vdW-DF predicts that TaTiW(112̄0) surface in P3m1 (thickness t = 4.5 Å) has a density of states within about 0.2 eV of the Fermi level of 1.550 states/eV per atom.
MS1 predicts that a two-dimensional (2D) nanosheet of INU in P4/nmm (N = 2 layers) (remark: doubtful) has a density of states within about 0.2 eV of the Fermi level of 0.964 states/eV per atom and a spin polarisation near the Fermi level of 100 %.
HISS+SOC predicts that NbRuTa₂(110) surface in Fm3̄m (thickness t = 11.3 Å) has a density of states within about 0.2 eV of the Fermi level of 0.605 states/eV per atom.
HSE06 predicts that Hf₂IrSi₂(100) surface in Immm (thickness t = 5.6 Å) has a density of states within about 0.2 eV of the Fermi level of 0.449 states/eV per atom.
r2SCAN+D3(BJ)-ATM gives Ag₆Al(001) surface in C2/m (thickness t = 18.8 Å) a density of states within about 0.2 eV of the Fermi level of 0.272 states/eV per atom.
PBEsol+D3(BJ) predicts that a (0001) film of AsTe2 (about 11 Å thick) has a density of states within about 0.2 eV of the Fermi level of 1.131 states/eV per atom.
r2SCAN predicts that AgScZn₂(110) surface in F4̄3m (thickness t = 9.0 Å) has a density of states within about 0.2 eV of the Fermi level of 0.464 states/eV per atom.
WC gives Cu₂F₆La(110) surface in C2/m (thickness t = 11.1 Å) a density of states within about 0.2 eV of the Fermi level of 0.442 states/eV per atom, a spin polarisation near the Fermi level of -99.99 % and a largest spin moment on one atom of 0.414 μB.
HSE06 gives a (010) thin film of AuHfN (approximately 10 Å thick, indexed in the ordered unit cell, with Cu on the outermost Au sites) (remark: doubtful) a density of states within about 0.2 eV of the Fermi level of 0.203 states/eV per atom.
HSE06 predicts that the (110) surface of MnFe3Co in Imm2 (7.9 Å film) has a density of states within about 0.2 eV of the Fermi level of 0.349 states/eV per atom, a spin polarisation near the Fermi level of -37.41 % and a largest spin moment on one atom of 3.740 μB.
LDA gives InPt₂U₂(100) surface in P4₂/mnm (thickness t = 7.4 Å) a density of states within about 0.2 eV of the Fermi level of 2.507 states/eV per atom, a spin polarisation near the Fermi level of 37.03 % and a largest spin moment on one atom of 1.881 μB.
PBEsol predicts that PdSb₂Ti₅(101) surface in I4/mcm (thickness t = 11.5 Å) has a density of states within about 0.2 eV of the Fermi level of 1.300 states/eV per atom.